Calculated properties

We ran HSE06 hybrid DFT on cubic Rh$_2$AgGe (space group Pm$\bar{3}$m) (remark: doubtful: it includes the strain energy of another functional's geometry) and found that its energy relative to the Fm-3m order is -54.14 meV/atom.